Compound & Space group & Case & Functional & Remark & sum of Ge atomic spin populations [electrons] & sum of Si atomic spin populations [electrons] & sum of Zn atomic spin populations [electrons] \\
\hline
zinc-blende SiGe & F-43m, no. 216 & point defect Zn_Si, an ordered alloy, charge -1, spin 1/2, about Cs symmetry & DD-PBE0 on HSE06 geometries & probably depends on the cell's size & 0.55 & 0.37 & 0.07 \\